{"compound": "ZrHfO₄", "space_group": "No. 2", "system": "W-on-Zr substitution (WZr), ordered phase of the alloy", "method": "DD-RSH-CAM", "remark": "this charge state isn't settled", "closest tungsten–oxygen distance, charge state -3 [angstrom]": 2.05, "displacement of W from the lattice site in charge state -3 [angstrom]": 0.65, "closest tungsten–oxygen distance, charge state -4 [angstrom]": 2.09, "displacement of W from the lattice site in charge state -4 [angstrom]": 0.67}